monoclinic Cd24Be5GeSe30 in C2 / HSEsol / volume: 25.7 Å³ per atom